Simulation summary

r2SCAN+rVV10 predicts that the reaction Ta-N + HF → Ta-F + H-N of one molecule with one Ta-N bond in a-Ta$_{3}$N$_{5}$ (at one 1.91 Å bond picked for a low product, with the attacked Ta bonded to 4 N, and the leaving N to 3 Ta at angles of 109° and 133° to the bond, in the product) (remark: a learned potential made the glass; other bonds change too; the molecule splits at another bond first; the attacked bond doesn't fully break) has a r(Ta_attacked–N_leaving) of 1.97 Å, a distance between the attacked Ta and the F of the molecule of 2.19 Å, a r(F_mol···H_transferred) of 2.95 Å and an interatomic distance between the departing N and the migrating H of 1.06 Å.